Computed values

[DFT (r2SCAN)] Ba3PtO5 [P4/mbm]: (ρλ)_max (worst transport axis) = 60.3 ×10⁻¹⁶ Ω m², charge-current spin polarization Pj = -100 %
[DFT (r2SCAN)] Y5NiAg4 [P4/mmm]: (ρλ)_max (worst transport axis) = 14.8 ×10⁻¹⁶ Ω m²
[r2SCAN+U] CuMnRuO6 [C2/c, monoclinic]: (ρλ)_max (worst transport axis) = 807 ×10⁻¹⁶ Ω m²
[DFT (r2SCAN)] Mg2Ir5AlB2 [P4/mbm, tetragonal]: (ρλ)_max (worst transport axis) = 23.7 ×10⁻¹⁶ Ω m²
[DFT (r2SCAN)] SrScPt2 [R-3m, rhombohedral]: (ρλ)_max (worst transport axis) = 22.0 ×10⁻¹⁶ Ω m²
[DFT (r2SCAN)] LaZnZr2N4 [Cmcm, orthorhombic]: (ρλ)_max (worst transport axis) = 93.9 ×10⁻¹⁶ Ω m²
[DFT (r2SCAN)] Cu3Si (tricopper silicide) [Pmmm, orthorhombic]: (ρλ)_max (worst transport axis) = 10.0 ×10⁻¹⁶ Ω m²
[DFT (r2SCAN)] Y6C2ON2 [C2/m, monoclinic]: (ρλ)_max (worst transport axis) = 64.3 ×10⁻¹⁶ Ω m²
[DFT (r2SCAN)] CoRh4Pt [P4/mmm, tetragonal]: (ρλ)_max (worst transport axis) = 7.80 ×10⁻¹⁶ Ω m², charge-current spin polarization Pj = -5 %
[DFT (r2SCAN)] Mg2TiIr3 [Cmmm, orthorhombic]: (ρλ)_max (worst transport axis) = 14.2 ×10⁻¹⁶ Ω m²
[DFT (r2SCAN)] Au5SiSb [P4/mmm, tetragonal]: (ρλ)_max (worst transport axis) = 30.2 ×10⁻¹⁶ Ω m²
[DFT (r2SCAN)] LaNiP [I41md, tetragonal]: (ρλ)_max (worst transport axis) = 48.3 ×10⁻¹⁶ Ω m²
[r2SCAN+rVV10] AuNb2Te4 [C2/m, monoclinic]: (ρλ)_max (worst transport axis) = 29.0 ×10⁻¹⁶ Ω m²
[DFT (r2SCAN)] Cu3Au8Al2 [C2/m, monoclinic]: (ρλ)_max (worst transport axis) = 18.7 ×10⁻¹⁶ Ω m²
[DFT (r2SCAN)] Sc4RuGa3 [P4/mmm, tetragonal]: (ρλ)_max (worst transport axis) = 28.0 ×10⁻¹⁶ Ω m²
[DFT (r2SCAN)] Sc3Cu4Ge2Si2 [Immm, orthorhombic]: (ρλ)_max (worst transport axis) = 46.9 ×10⁻¹⁶ Ω m²